With PBEsol, we obtain for the (010) surface of Mg5S3Se2 (Cm) (4.1 Å film) a specific surface energy of 0.49 J/m².
With PBE, we obtain for TiGeO4 (100) (Pmn21) (5.8 Å film) (remark: doubtful: it includes the strain energy of another functional's geometry) a specific surface energy of 0.92 J/m².
Calculations on TiBeCTe (11-20) (R3m) (10.0 Å film) with PET-MAD-S 1.6 (machine-learned potential) (remark: doubtful: the cells may differ in a second way, such as a distortion that only some of them made, so their differences needn't come from the stated change) yield a specific surface energy of -1.58 J/m².
With r2SCAN, we obtain for the (010) facet of YSc5N6 (yttrium scandium nitride) (Cmmm) (13.6 Å film) a specific surface energy of 1.50 J/m².
Calculations on the (010) facet of Ta2O5 (tantalum oxide) (Pmmn) (13.0 Å film) with vdW-DF (remark: doubtful: it includes the strain energy of another functional's geometry) yield a specific surface energy of 0.62 J/m².
Calculations on the (11-20) surface of Ge3C (P3m1) (3.6 Å film) with PET-OMAD-S (machine-learned potential) yield a specific surface energy of 0.51 J/m².
With LDA, we obtain for the (110) facet of NbFeCoSi (niobium iron cobalt silicide) (F-43m) (4.1 Å film) (remark: doubtful: it includes the strain energy of another functional's geometry) a specific surface energy of 2.38 J/m².
With PET-MAD-S 1.6 (machine-learned potential), we obtain for the (010) surface of Rb2NiTe2 (Immm) (16.3 Å film) a specific surface energy of 0.43 J/m².
With r2SCAN, we obtain for face-centered tetragonal In (001) (11.3 Å film) (remark: doubtful: the k-mesh, or the interpolation on it, may be too coarse) a specific surface energy of 0.42 J/m². In the lab, In (I4/mmm) shows a mean surface energy of 0.674 J/m² (high temperature, near melting point).
Calculations on the (010) surface of MgZn3O4 (Cm) (6.5 Å film) with LDA (remark: doubtful: it includes the strain energy of another functional's geometry) yield a specific surface energy of 1.31 J/m².
Calculations on the (110) surface of TaNbSe8 (P422) (12.5 Å film) with r2SCAN+D3(BJ)-ATM (remark: doubtful: it includes the strain energy of another functional's geometry) yield a specific surface energy of 0.22 J/m².
With PBEsol, we obtain for CoPtOSe (11-20) (R3m) (4.6 Å film) a specific surface energy of 0.87 J/m².
With vdW-DF2, we obtain for the (101) facet of CuO (copper oxide) (P42/mmc) (5.0 Å film) (remark: doubtful: it includes the strain energy of another functional's geometry) a specific surface energy of 0.64 J/m².
With PET-OMat-S (machine-learned potential), we obtain for the (11-20) facet of TiTaC (titanium tantalum carbide) (R3m) (4.6 Å film) a specific surface energy of 2.98 J/m².
With PET-MAD-S 1.6 (machine-learned potential), we obtain for the (110) surface of Ta2W2TiC5 (I4/mmm) (6.6 Å film) a specific surface energy of 1.20 J/m².
Calculations on intermetallic MoRu (110) (Pm-3m) (6.6 Å film) with PBE yield a specific surface energy of 2.04 J/m².
With PBEsol, we obtain for the (111) facet of SnF2 (tin fluoride) (Fm-3m) (13.4 Å film) a specific surface energy of 0.09 J/m².
With PBEsol, we obtain for WOS (100) (Cmmm) (6.9 Å film) a specific surface energy of 0.86 J/m².
With SevenNet-0 (machine-learned potential), we obtain for the (100) surface of Si3C2Ge (C2) (14.9 Å film) a specific surface energy of 1.01 J/m².
Calculations on the (11-20) facet of Ga4AlAs5 (gallium aluminum arsenide) (Cm) (6.0 Å film) with PBEsol yield a specific surface energy of 0.75 J/m².
With r2SCAN, we obtain for the (010) facet of SrCaCd4Sb4 (strontium calcium cadmium antimonide) (C2/m) (7.0 Å film) (remark: doubtful: it includes the strain energy of another functional's geometry) a specific surface energy of 0.56 J/m².
Calculations on the (010) facet of V2HfTa2C5 (vanadium hafnium tantalum carbide) (Immm) (8.8 Å film) with PBEsol yield a specific surface energy of 1.57 J/m².
With PBE, we obtain for InBP2 (11-20) (P3m1) (5.4 Å film) (remark: doubtful: it includes the strain energy of another functional's geometry) a specific surface energy of 0.17 J/m².
Calculations on Cd5S4Se (11-20) (R3m) (8.5 Å film) with PBE yield a specific surface energy of 0.32 J/m².
Calculations on tetragonal rutile VO2 (100) (11.4 Å film) with SevenNet-l3i5 (machine-learned potential) yield a specific surface energy of 0.93 J/m².
With PET-OMat-S (machine-learned potential), we obtain for fcc LaH3 (110) (11.7 Å film) a specific surface energy of 0.70 J/m².
With PBE, we obtain for HfSiC2 (11-20) (P3m1) (8.3 Å film) (remark: doubtful: it includes the strain energy of another functional's geometry) a specific surface energy of 1.58 J/m².
With LDA, we obtain for the (001) surface of FeB4 (Pnnm) (9.0 Å film) (remark: doubtful: it includes the strain energy of another functional's geometry) a specific surface energy of 2.77 J/m².
Calculations on the (0001) surface of Y2O3 (R-3c) (10.1 Å film) with PET-MAD-S 1.6 (machine-learned potential) yield a specific surface energy of 1.65 J/m². As measured, Y2O3 (cubic, Ia-3) has a mean surface energy of 1.66 J/m² (surface enthalpy).
With r2SCAN+rVV10, we obtain for the (010) surface of Nb2Cr2CN (P21/m) (9.1 Å film) (remark: doubtful: it includes the strain energy of another functional's geometry) a specific surface energy of 3.61 J/m².
Calculations on Al4P2AsSb (010) (Cm) (10.1 Å film) with PET-OMAD-S (machine-learned potential) yield a specific surface energy of 0.74 J/m².
With PET-OMat-S (machine-learned potential), we obtain for o-RuZrP (010) (3.9 Å film) a specific surface energy of 2.08 J/m².